DFT results

GGA-PBEsol run on SnSi5C6 in P-4m2 finished: Debye temperature (elastic) = 914.5 K
HSE run on Sr2PdAl3 in #187 finished: Debye temperature (elastic) = 245.1 K
PET-OMAD-S (machine-learned potential) run on Sr2AuSb in #123 finished: Debye temperature (elastic) = 199.2 K
GGA-PBEsol run on MgCuZn in #107 finished: Debye temperature (elastic) = 364.2 K
GGA-PBEsol run on Cd5HgTe6 in #157 finished: Debye temperature (elastic) = 153.4 K
CAM-B3LYP run on Ru3As7P5 in P1 finished: Debye temperature (elastic) = 512.7 K
HSEsol run on Ti2ZnSn in #123 finished: Debye temperature (elastic) = 437.3 K
HSE run on Cu2STe in P-4m2 finished: Debye temperature (elastic) = 203.6 K
GGA-PBEsol run on Ca3ZnO4 in #6 finished: Debye temperature (elastic) = 405.4 K
HISS run on MgCd2Hg2Se5 in #119 finished: Debye temperature (elastic) = 186.8 K
GGA-PBEsol run on Sn2PbSiO8 in #65 finished: Debye temperature (elastic) = 519.8 K
GGA-PBEsol run on CaRuGa2 in #123 finished: Debye temperature (elastic) = 373.4 K
GGA-PBEsol run on CsH2PO3S in #8 finished: Debye temperature (elastic) = 266.8 K
GGA-PBEsol run on ScAgS2 in P-421m finished: Debye temperature (elastic) = 348.6 K
r²SCAN run on Li3YAs2 in #164 finished: Debye temperature (elastic) = 439.0 K
HSE run on Al4NPAs2 in P-42m finished: Debye temperature (elastic) = 511.4 K
PET-OMAD-S (machine-learned potential) run on wurtzite BeS in #186 finished: Debye temperature (elastic) = 700.4 K
HISS+SOC run on Ra3CaO4 in #65 finished: Debye temperature (elastic) = 257.0 K
HSE run on NaLaIn2Cl6 in #146 finished: Debye temperature (elastic) = 135.8 K
GGA-PBEsol run on CdB2ZrS3O3 in #1 finished: Debye temperature (elastic) = 302.5 K
GGA-PBEsol run on CsRbPdH4 in #47 finished: Debye temperature (elastic) = 178.4 K
GGA-PBEsol run on YTeF in #186 finished: Debye temperature (elastic) = 226.7 K
SOGGA run on CsMgH2F in #123 finished: Debye temperature (elastic) = 393.0 K
GGA-PBEsol run on Ti2PtNiGe2 in R3m finished: Debye temperature (elastic) = 386.6 K